DFT results

polar orthorhombic (Pca21) Hf0.5Zr0.5O2 with Si on 6.25% of the cation sites, stress-free, one quasi-random Hf15Zr15Si2O64 cell, uniform polarization reversal with the polar and spacer layers swapping roles by r²SCAN+rVV10 (remark: this method missed its lab check; another path to the same state is lower; real films switch at far lower fields) -> theoretical intrinsic coercivity from the steepest slope of the polarization-reversal path, forward 9.1 MV/cm, intrinsic coercive field from the maximum slope of the switching path, backward 10.7 MV/cm
wurtzite GaN with Zn on 33.3% of the cation sites and Ta on 16.7% of the cation sites, stress-free, one quasi-random Ga24Zn16Ta8N48 cell, uniform polarization reversal through the layered hexagonal structure by r²SCAN+rVV10 (remark: this method missed its lab check; real films switch at far lower fields) -> theoretical intrinsic coercivity from the steepest slope of the polarization-reversal path, forward 17.5 MV/cm, intrinsic coercive field from the maximum slope of the switching path, backward 21.2 MV/cm
polar orthorhombic (Pca21) ZrO2 with Si on 6.25% of the cation sites and uncompensated vacancies on 3.12% of the O sites, stress-free, one quasi-random Zr30Si2O62 cell, uniform polarization reversal with oxygen crossing the cation planes, through Pbcm by r²SCAN+rVV10 (remark: this method missed its lab check; real films switch at far lower fields) -> theoretical intrinsic coercivity from the steepest slope of the polarization-reversal path, forward 17.9 MV/cm, intrinsic coercive field from the maximum slope of the switching path, backward 17.0 MV/cm
Pca2₁ Hf$_{0.5}$Zr$_{0.5}$O$_{2}$ with 6.25% Ga on cation sites, compensated by vacancies on 1.56% of O sites, biaxially strained (-1%) (111) film, single Hf$_{15}$Zr$_{15}$Ga$_{2}$O$_{63}$ SQS, coherent polarization reversal through the tetragonal structure by DFT-PBEsol (remark: the same calculation in r2SCAN+rVV10 missed its lab check; the tetragonal structure is distorted; real films switch at far lower fields) -> theoretical intrinsic coercivity from the steepest slope of the polarization-reversal path, forward 11.1 MV/cm, intrinsic coercive field from the maximum slope of the switching path, backward 5.5 MV/cm
polar orthorhombic (Pca21) ZrO2 with Gd on 6.25% of the cation sites and compensating vacancies on 1.56% of the O sites, (001) film at -2% biaxial strain, one quasi-random Zr30Gd2O63 cell, uniform polarization reversal with the polar and spacer layers swapping roles by r²SCAN+rVV10 (remark: this method missed its lab check; real films switch at far lower fields) -> theoretical intrinsic coercivity from the steepest slope of the polarization-reversal path, forward 7.7 MV/cm, intrinsic coercive field from the maximum slope of the switching path, backward 5.2 MV/cm
Y,Nb-codoped polar orthorhombic Hf$_{0.5}$Zr$_{0.5}$O$_{2}$ (Pca2₁) with 12.5% Y and 12.5% Nb on the cation sites, no applied stress, one quasirandom Hf$_{12}$Zr$_{12}$Y$_{4}$Nb$_{4}$O$_{64}$ supercell, single-domain homogeneous reversal by way of the T phase (P4_2/nmc) by r²SCAN+rVV10 (remark: this method missed its lab check; real films switch at far lower fields) -> theoretical intrinsic coercivity from the steepest slope of the polarization-reversal path, forward 8.4 MV/cm, intrinsic coercive field from the maximum slope of the switching path, backward 10.0 MV/cm
cation–anion codoped Pca2₁ Hf$_{0.5}$Zr$_{0.5}$O$_{2}$ (La on 6.25% of cation sites, F on 3.12% of anion sites), zero stress, single Hf$_{15}$Zr$_{15}$La$_{2}$O$_{62}$F$_{2}$ SQS, homogeneous polarization switching via Pbcm, O ions crossing the cation planes by DFT (LDA) (remark: the same calculation in r2SCAN+rVV10 missed its lab check; real films switch at far lower fields) -> theoretical intrinsic coercivity from the steepest slope of the polarization-reversal path, forward 17.1 MV/cm, intrinsic coercive field from the maximum slope of the switching path, backward 16.3 MV/cm
polar orthorhombic (Pca21) ZrO2 with Sc on 12.5% of the cation sites and Ta on 12.5% of the cation sites, stress-free, one quasi-random Zr24Sc4Ta4O64 cell, uniform polarization reversal through the tetragonal structure by DFT (LDA) (remark: the same calculation in r2SCAN+rVV10 missed its lab check; real films switch at far lower fields) -> theoretical intrinsic coercivity from the steepest slope of the polarization-reversal path, forward 12.0 MV/cm, intrinsic coercive field from the maximum slope of the switching path, backward 13.8 MV/cm
wz-GaN with a cation-site Nd concentration of 8.33%, fully relaxed, one Ga$_{44}$Nd$_{4}$N$_{48}$ SQS, uniform switching through the layered hexagonal (P6_3/mmc) structure by DFT-PBEsol (remark: the same calculation in r2SCAN+rVV10 missed its lab check; real films switch at far lower fields) -> theoretical intrinsic coercivity from the steepest slope of the polarization-reversal path, forward 35.0 MV/cm, intrinsic coercive field from the maximum slope of the switching path, backward 34.7 MV/cm
Pca2₁ ZrO$_{2}$ with 12.5% Bi on cation sites, compensated by vacancies on 3.12% of O sites, zero stress, single Zr$_{28}$Bi$_{4}$O$_{62}$ SQS, homogeneous polarization switching via Pbcm, O ions crossing the cation planes by DFT-PBEsol (remark: the same calculation in r2SCAN+rVV10 missed its lab check; real films switch at far lower fields) -> theoretical intrinsic coercivity from the steepest slope of the polarization-reversal path, forward 14.9 MV/cm, intrinsic coercive field from the maximum slope of the switching path, backward 12.9 MV/cm
wurtzite GaN with Y on 25% of the cation sites, stress-free, one quasi-random Ga36Y12N48 cell, uniform polarization reversal through the layered hexagonal structure by DFT (r2SCAN) (remark: the same calculation in r2SCAN+rVV10 missed its lab check; real films switch at far lower fields) -> theoretical intrinsic coercivity from the steepest slope of the polarization-reversal path, forward 28.1 MV/cm, intrinsic coercive field from the maximum slope of the switching path, backward 26.0 MV/cm
Y-substituted polar orthorhombic HfO$_{2}$ with Y on 6.25% of cation sites, having compensating vacancies on 1.56% and uncompensated vacancies on 1.56% of its O sites, no applied stress, one quasirandom Hf$_{30}$Y$_{2}$O$_{62}$ supercell, single-domain homogeneous reversal by way of the T phase (P4_2/nmc) by DFT (LDA) (remark: the same calculation in r2SCAN+rVV10 missed its lab check; real films switch at far lower fields) -> theoretical intrinsic coercivity from the steepest slope of the polarization-reversal path, forward 13.9 MV/cm, intrinsic coercive field from the maximum slope of the switching path, backward 12.2 MV/cm
polar orthorhombic (Pca21) Hf0.5Zr0.5O2 with Pb on 3.12% of the cation sites and compensating vacancies on 1.56% of the O sites, stress-free, one quasi-random Zr16Hf15PbO63 cell, uniform polarization reversal with the polar and spacer layers swapping roles by DFT-PBEsol (remark: the same calculation in r2SCAN+rVV10 missed its lab check; another path to the same state is lower; real films switch at far lower fields) -> theoretical intrinsic coercivity from the steepest slope of the polarization-reversal path, forward 15.5 MV/cm, intrinsic coercive field from the maximum slope of the switching path, backward 13.2 MV/cm
polar orthorhombic (Pca21) Hf0.5Zr0.5O2 with Ca on 3.12% of the cation sites and compensating vacancies on 1.56% of the O sites, (111) film at -2% biaxial strain, one quasi-random Zr16Hf15CaO63 cell, uniform polarization reversal with oxygen crossing the cation planes, through Pbcm by DFT-PBEsol (remark: the same calculation in r2SCAN+rVV10 missed its lab check; real films switch at far lower fields) -> theoretical intrinsic coercivity from the steepest slope of the polarization-reversal path, forward 16.7 MV/cm, intrinsic coercive field from the maximum slope of the switching path, backward 19.6 MV/cm
Ge-doped polar orthorhombic ZrO$_{2}$ (Pca2₁) with Ge on 6.25% of cation sites, biaxially strained (-2%) (001) film, single Zr$_{30}$Ge$_{2}$O$_{64}$ SQS, coherent polarization reversal through the tetragonal structure by r²SCAN+rVV10 (remark: this method missed its lab check; real films switch at far lower fields) -> theoretical intrinsic coercivity from the steepest slope of the polarization-reversal path, forward 12.2 MV/cm, intrinsic coercive field from the maximum slope of the switching path, backward 9.8 MV/cm
polar orthorhombic (Pca21) HfO2 with La on 12.5% of the cation sites and W on 6.25% of the cation sites, stress-free, one quasi-random Hf26La4W2O64 cell, uniform polarization reversal with oxygen crossing the cation planes, through Pbcm by DFT (r2SCAN) (remark: the same calculation in r2SCAN+rVV10 missed its lab check; real films switch at far lower fields) -> theoretical intrinsic coercivity from the steepest slope of the polarization-reversal path, forward 18.3 MV/cm, intrinsic coercive field from the maximum slope of the switching path, backward 22.0 MV/cm
Al-substituted polar orthorhombic HfO$_{2}$ with Al on 6.25% of cation sites, having compensating vacancies on 1.56% and uncompensated vacancies on 1.56% of its O sites, zero stress, single Hf$_{30}$Al$_{2}$O$_{62}$ SQS, homogeneous polarization switching via Pbcm, O ions crossing the cation planes by DFT-PBEsol (remark: the same calculation in r2SCAN+rVV10 missed its lab check; real films switch at far lower fields) -> theoretical intrinsic coercivity from the steepest slope of the polarization-reversal path, forward 18.6 MV/cm, intrinsic coercive field from the maximum slope of the switching path, backward 16.1 MV/cm
Ce-doped polar orthorhombic ZrO$_{2}$ (Pca2₁) with Ce on 25% of cation sites, no applied stress, one quasirandom Zr$_{24}$Ce$_{8}$O$_{64}$ supercell, single-domain homogeneous reversal by way of the T phase (P4_2/nmc) by DFT (r2SCAN) (remark: the same calculation in r2SCAN+rVV10 missed its lab check; the polar phase is strongly distorted; real films switch at far lower fields) -> theoretical intrinsic coercivity from the steepest slope of the polarization-reversal path, forward 3.1 MV/cm, intrinsic coercive field from the maximum slope of the switching path, backward 4.1 MV/cm
wurtzite AlN with Sc on 8.33% of the cation sites, (0001) film at 0% biaxial strain, one quasi-random Al44Sc4N48 cell, uniform polarization reversal through the layered hexagonal structure by r²SCAN+rVV10 (remark: this method missed its lab check; real films switch at far lower fields) -> theoretical intrinsic coercivity from the steepest slope of the polarization-reversal path, forward 35.2 MV/cm, intrinsic coercive field from the maximum slope of the switching path, backward 35.2 MV/cm
Sc,Nb-codoped polar orthorhombic HfO$_{2}$ (Pca2₁) with 6.25% Sc and 6.25% Nb on the cation sites, zero stress, single Hf$_{28}$Sc$_{2}$Nb$_{2}$O$_{64}$ SQS, homogeneous polarization switching via Pbcm, O ions crossing the cation planes by r²SCAN+rVV10 (remark: this method missed its lab check; real films switch at far lower fields) -> theoretical intrinsic coercivity from the steepest slope of the polarization-reversal path, forward 17.1 MV/cm, intrinsic coercive field from the maximum slope of the switching path, backward 17.0 MV/cm
polar orthorhombic (Pca21) ZrO2 with Mg on 3.12% of the cation sites and compensating vacancies on 1.56% of the O sites, (111) film at +2% biaxial strain, one quasi-random Zr31MgO63 cell, uniform polarization reversal through the tetragonal structure by DFT (r2SCAN) (remark: the same calculation in r2SCAN+rVV10 missed its lab check; real films switch at far lower fields) -> theoretical intrinsic coercivity from the steepest slope of the polarization-reversal path, forward 6.1 MV/cm, intrinsic coercive field from the maximum slope of the switching path, backward 3.2 MV/cm
o-HfO$_{2}$ (Pca2₁, polar), (101)-oriented film under +1% epitaxial (biaxial) strain, coherent switching by the shift-across (SA) path through Pbcm by DFT-PBEsol (remark: the same calculation in r2SCAN+rVV10 missed its lab check; real films switch at far lower fields) -> theoretical intrinsic coercivity from the steepest slope of the polarization-reversal path, forward 19.0 MV/cm, intrinsic coercive field from the maximum slope of the switching path, backward 19.0 MV/cm
Pca2₁ HfO$_{2}$ with 6.25% Al on cation sites, compensated by vacancies on 1.56% of O sites, (001) epitaxial film, biaxial strain of -1%, alloy modelled by one Hf$_{30}$Al$_{2}$O$_{63}$ SQS, spatially uniform switching where the spacer layers turn polar and the polar layers turn into spacers by DFT-PBEsol (remark: the same calculation in r2SCAN+rVV10 missed its lab check; real films switch at far lower fields) -> theoretical intrinsic coercivity from the steepest slope of the polarization-reversal path, forward 10.8 MV/cm, intrinsic coercive field from the maximum slope of the switching path, backward 8.6 MV/cm
Zn-Ti co-doped wurtzite AlN with 12.5% Zn and 12.5% Ti on the cation sites, fully relaxed, one Al$_{36}$Zn$_{6}$Ti$_{6}$N$_{48}$ SQS, uniform switching through the layered hexagonal (P6_3/mmc) structure by DFT-PBEsol (remark: the same calculation in r2SCAN+rVV10 missed its lab check; real films switch at far lower fields) -> theoretical intrinsic coercivity from the steepest slope of the polarization-reversal path, forward 17.9 MV/cm, intrinsic coercive field from the maximum slope of the switching path, backward 18.1 MV/cm